zinc blende Al₀.₆₇Sc₀.₃₃N doped with 8.33% Lu on the cation sites, stress-free, Al₂₈Sc₁₆Lu₄N₄₈ SQS supercell, one configuration | r2SCAN+rVV10 (remark: not checked against measurements) | lattice constant a 4.590 Å
the 180° domain wall on (10-10) in wurtzite Al0.583Lu0.417N, the zigzag inversion boundary IDB*, one random arrangement of 216 sites | r2SCAN+rVV10 | lattice constant a (of a single domain) 3.369 Å | lattice constant c (of a single domain) 5.117 Å
Ba-doped, O-deficient anatase TiO₂ (1 Ba_Ti + 1 V_O in 8 f.u.), configuration: lowest energy found, stress: zero, space group: Cm, axes: ideal anatase with a ≤ b | r2SCAN+rVV10 (remark: not checked against measurements; the anatase cell is probably only metastable; the anatase cell is partly reconstructed; functionals give different space groups) | lattice constant a 3.653 Å | lattice constant b 3.883 Å | lattice constant c 10.610 Å | volume per formula unit 37.28 Å³ | largest deviation of a cell angle from 90° 7.7 degrees
anatase-phase TiO₂ in which 2 In and 2 Sb replace Ti atoms in a cell of 8 formula units, most stable arrangement identified, P2221 cell fully relaxed at 0 GPa, ideal anatase axis convention with a ≤ b | DFT (PBEsol) (remark: not checked against measurements) | lattice constant a 3.872 Å | lattice constant b 3.872 Å | lattice constant c 10.125 Å | volume per formula unit 37.95 Å³ | largest deviation of a cell angle from 90° 0.1 degrees
Ba₃Zr₂O₇ (Ruddlesden-Popper), 0% biaxially strained (001) film, I4/mmm structure, axes as in the high-symmetry RP parent cell, a ≤ b | r2SCAN+rVV10 (remark: not checked against measurements; functionals give different space groups) | lattice constant a 4.191 Å | lattice constant b 4.191 Å | lattice constant c 21.790 Å | volume per formula unit 191.40 Å³ | mean bond angle at the anions that join octahedra 178.9 degrees
Na/Ga co-substituted wurtzite ZnO with cation-site fractions of 4.17% Na and 4.17% Ga, stress-free, Zn₄₄Na₂Ga₂O₄₈ SQS supercell, one configuration | DFT-LDA (remark: not checked against measurements) | lattice constant a 3.198 Å | lattice constant c 5.161 Å
zinc blende AlN with Ca on 12.5% of the cation sites and Ti on 12.5% of the cation sites, stress-free, one quasi-random Al36Ca6Ti6N48 cell | r2SCAN+rVV10 (remark: not checked against measurements) | lattice constant a 4.497 Å
polar orthorhombic (Pca21) ZrO2 with Sr on 6.25% of the cation sites and compensating vacancies on 3.12% of the O sites, stress-free, one quasi-random Zr30Sr2O62 cell | DFT (PBEsol) (remark: not checked against measurements) | lattice constant a 5.279 Å | lattice constant b 5.056 Å | lattice constant c 5.122 Å
Ce-substituted Pca2₁ ZrO₂, 6.25% of cation sites, (001) growth plane, -1% biaxial strain, disorder represented by a single quasi-random Zr₃₀Ce₂O₆₄ supercell | r2SCAN+rVV10 (remark: not checked against measurements) | lattice constant a 5.236 Å | lattice constant b 5.037 Å | lattice constant c 5.145 Å
AuSbTl (Pna2₁), lattice parameters ordered b > a > c | r2SCAN meta-GGA (remark: without dispersion, so weakly bound layers or chains may lie too far apart) | lattice constant a 6.645 Å | lattice constant b 14.638 Å | lattice constant c 6.615 Å
polar orthorhombic (Pca21) ZrO2 with Al on 6.25% of the cation sites and compensating vacancies on 1.56% of the O sites, (001) film at 0% biaxial strain, one quasi-random Zr30Al2O63 cell | DFT (PBEsol) (remark: not checked against measurements) | lattice constant a 5.241 Å | lattice constant b 5.033 Å | lattice constant c 5.058 Å
Li/Ti co-substituted wurtzite GaN with cation-site fractions of 2.08% Li and 4.17% Ti, stress-free, Ga₄₅Ti₂LiN₄₈ SQS supercell, one configuration | DFT-LDA (remark: not checked against measurements) | lattice constant a 3.159 Å | lattice constant c 5.136 Å
perovskite-type BaZrO₃, epitaxial (110) film, 0% in-plane biaxial strain, C2/m symmetry, axes a_pc ≤ b_pc | DFT-LDA (remark: not checked against measurements; its symmetry isn't settled) | lattice constant a 4.135 Å | lattice constant b 4.161 Å | lattice constant c 4.146 Å | volume per formula unit 71.33 Å³ | mean bond angle at the anions that join octahedra 171.7 degrees | largest deviation of a cell angle from 90° 0.1 degrees
anatase-structured TiO₂–SnO₂ ordered as a (001) superlattice, alternating 1 and 1 cation layers, stress-free, space group I4̄m2, axes of the ideal anatase cell with a ≤ b | r2SCAN+rVV10 (remark: not checked against measurements) | lattice constant a 3.848 Å | lattice constant b 3.848 Å | lattice constant c 10.164 Å | volume per formula unit 37.63 Å³
rutile TiO₂ with 1 Ti replaced by Ge in a supercell of 16 formula units, stress-free, space group Fmmm, the ideal rutile cell's axes a ≤ b | DFT-LDA (remark: not checked against measurements) | lattice constant a 4.543 Å | lattice constant b 4.543 Å | lattice constant c 2.918 Å | volume per formula unit 30.11 Å³ | largest deviation of a cell angle from 90° 0.1 degrees
zinc blende AlN with Be on 2.08% of the cation sites and O on 2.08% of the anion sites, stress-free, one quasi-random Al47BeN47O cell | DFT-LDA (remark: not checked against measurements) | lattice constant a 4.335 Å